* Ge<sub>7</sub>C [P-43m, cubic], As on the C site (As<sub>C</sub>), 1 in 4: GGA-PBE substitution energy E<sub>sub</sub> -2.4 eV
* MoTiN(1 0 0) [I-4m2, tetragonal], 6.3 Å film: GGA-PBEsol average nearest-neighbour interatomic distance 2.021 Å, vertical distance between the film's topmost and bottommost nuclei 4.585 Å, smallest interatomic separation 1.967 Å